DFT results

## CaB4(100) slab [P4/mbm], Ca termination above B
r²SCAN results
surface energy: 2.14 J/m2

## SrAu2(101) slab [Imma], Sr termination above 2 Au
r²SCAN results
surface energy: 0.92 J/m2

## ScTi2N(010) slab [Cmmm], Ti termination above ScN
r²SCAN results
surface energy: 2.26 J/m2

## MgSe2(010) slab [Pnnm], Se termination above Mg
r²SCAN results
surface energy: 0.44 J/m2

## Ca2Zn6Ga(0001) slab [P-3m1], half a layer of Ga termination above Ca
r²SCAN results
surface energy: 0.83 J/m2

## K2CdCr2O8·2H2O(001) slab [P-1], H termination above 2 O
r²SCAN results
surface energy: 0.19 J/m2

## Tb6CoTe2(010) slab [Pmc21], Tb termination above Te
r2SCAN+rVV10 results
surface energy: 0.85 J/m2

## PrSiP3(010) slab [Pna21], P termination above Si2P
r²SCAN results
surface energy: 0.96 J/m2

## PtS(100) slab [P42/mmc], half a layer of PtS2 termination above Pt
r²SCAN results
surface energy: 1.10 J/m2

## SrYCuSe2S(011) slab [Cmcm], Cu termination above Se
r²SCAN results
surface energy: 0.52 J/m2

## orthorhombic WO3(110) slab [Pbcn], WO0.5 (out of WO) termination above 0.5 O (out of WO) and 2 O
r²SCAN results
surface energy: 0.57 J/m2

## GeSb4S7(103) slab [P21/m], S termination above S, half a layer of Ge2S2, Sb, Sb, S, Sb and S
r2SCAN+rVV10 results
surface energy: 0.25 J/m2

## ZrSi2 [Cmcm], (001) surface, ending in ZrSi2 over ZrSi2
r²SCAN results
surface energy: 1.53 J/m2

## Mg3Nb2O8 [Cmce], (001) surface, ending in half a plane of Mg2O2 over O, Nb, MgO4, Nb, O and Mg2O2
r²SCAN results
surface energy: 1.37 J/m2

## K6ZnBi5(011) slab [Pmmn], KBi termination above K
r2SCAN+rVV10 results
surface energy: 0.31 J/m2

## SnMoO4(110) slab [I41md], half a layer of O termination above half a layer of O and SnMo
r²SCAN results
surface energy: 0.84 J/m2